Calculated properties

crystal & symmetry & system & functional & remark & result \\
\hline
SnTiBr6 (tin titanium bromide) & Fm-3m, No. 225 & - & DFT-r2SCAN & - & hole mass (harmonic mean over directions) 0.301 m_e; median energy of the optical transitions 2.857 eV \\
Ta2RuCo3 intermetallic & R-3m, No. 166 & - & PET-OMat-S (machine-learned potential) & - & lowest optical phonon at the zone centre (negative if imaginary) -63.56 cm⁻¹ \\
Lu2Ni8ZnAu intermetallic & P-4m2, No. 115 & - & PET-OMat-S (machine-learned potential) & without LO-TO splitting & highest zone-center phonon frequency 336 cm-1 \\
Sr2AuZn3 intermetallic & Imm2, No. 44 & - & WC & - & volume 24 Å³/atom \\
NiMo5Ir2 intermetallic & P-4m2, No. 115 & in the TiMo5Ir2 lattice & MS1 & - & density of states within about 0.2 eV of the Fermi level 0.996 states/eV per atom \\
Sr2ScAuO6 (strontium scandium gold oxide) & Fm-3m, No. 225 & at 9 GPa & mTASK & - & calculated band gap 2.5 eV \\
NiAu intermetallic & Pm-3m, No. 221 & in the PdAu lattice & r2SCAN+SOC & - & density of states within about 0.2 eV of the Fermi level 1.233 states/eV per atom; largest spin moment on one atom 0.737 μB; largest orbital moment on one atom, in size 0.106 μB \\
Sr9Cd4Bi9 intermetallic & Pbam, No. 55 & +2% isotropic strain within the (010) plane & DFT-PBEsol & - & volume 35 Å³/atom \\
GeAt2 & P6_3mc, No. 186 & - & rev-vdW-DF2 & - & hole mass (harmonic mean over directions) 1.165 m_e \\
CdSiP2 & I-42d & +1.5% biaxial strain in the (001) plane, other dimensions held & OFR2 & - & mean electron effective mass 0.36 m_e \\
TiCoSi (titanium cobalt silicide) & P-62m, No. 189 & -1.5% isotropic strain within the (10-10) plane & MACE-MPA-0 (machine-learned potential) & - & volume 13 Å³/atom \\
U2Cu2In intermetallic & P4/mbm, No. 127 & - & DFT-PBEsol & not the ground state & net magnetic moment 1.1 μB/atom \\
Al2GeS & I-42d & at 4 GPa & SCAN0 & - & calculated band gap 2.5 eV \\
HfNb3Co8Al4 intermetallic & Pm-3m, No. 221 & - & MACE-MPA-0 (machine-learned potential) & - & bulk modulus 205 GPa \\
RbVSiO4 & Pna2_1, No. 33 & - & PBE+U & - & net magnetic moment 0.3 μB/atom \\
VSTe & I2_12_12_1, No. 24 & - & AM05 & - & density of states within about 0.2 eV of the Fermi level 0.707 states/eV per atom; spin polarisation near the Fermi level 99.88 %; largest spin moment on one atom 1.212 μB \\